zinc-blende AlAs, interstitial Sb (Sb_i) diffusion, q = -1 by CCSD(T) embedded in RPA+ (remark: In r2SCAN a form with the displaced host atom further from the guest, or the host further rearranged, lies up to 0.6 eV below the lowest compact form) → migration energy barrier for 3D percolation 0.73 eV
bixbyite Y2O3, interstitial As (As_i) diffusion, q = +3 by hybrid DFT (HSE06) (remark: this method missed its lab check) → migration energy barrier for 3D percolation 2.08 eV
Si2N2O, Na migration by the interstitial mechanism, orthorhombic, charge +1 by hybrid DFT (HSE06) (remark: this method missed its lab check) → migration barrier along [0 0 1] 0.51 eV
YOF [R-3m], B migration by the interstitial mechanism, rhombohedral, charge +3 by DFT (r2SCAN) (remark: In r2SCAN a form with the displaced host atom further from the guest, or the host further rearranged, lies up to 0.2 eV below the lowest compact form; In r2SCAN the search met a form with two or more host atoms on other elements' sites, 1.2 eV under the path's top) → migration barrier in the (0 0 1) plane 1.03 eV, upper bound on the 3D migration barrier 3.42 eV
bixbyite In2O3, interstitial F (F_i) diffusion, q = -1 by RPA+ on HSE06's orbitals (remark: this method missed its lab check) → migration energy barrier for 3D percolation 1.80 eV
Cu2SiS3 [Cmc2_1], interstitial Cu (Cu_i) diffusion, ion charge: 1, path: the easiest by HSE06 on a learned potential's paths → migration barrier Em 0.09 eV
4H-SiC, vacancy-assisted diffusion of substitutional Te on Si sites, q = +1, unpaired electrons: 1 by RPA+ on HSE06's orbitals (remark: The program warned of lost_moment; this method missed its lab check) → migration barrier in the (0 0 1) plane 6.25 eV
sodalite-type Al6Ca4O13, V_Ca migration, ion charge: 2, path: the easiest by HSE06 on a learned potential's paths → migration barrier Em 1.82 eV
hexagonal BN [P6_3/mmc], interstitial As (As_i) diffusion, q = +1, unpaired electrons: 2 by DFT (r2SCAN) → migration barrier in the (0 0 1) plane 0.01 eV
RuAl2 [Fddd], Al migration by the vacancy mechanism, path: the easiest by HSE06 on a learned potential's paths → migration barrier Em 0.41 eV
wurtzite ZnO, interstitial Sn (Sn_i) diffusion, q = +2 by RPA+ on r²SCAN's orbitals (remark: this method missed its lab check) → migration barrier in the (0 0 1) plane 1.11 eV
Co2EuP2 [I4/mmm], interstitial Co (Co_i) diffusion, path: the easiest by r²SCAN on a learned potential's paths → migration barrier Em 0.47 eV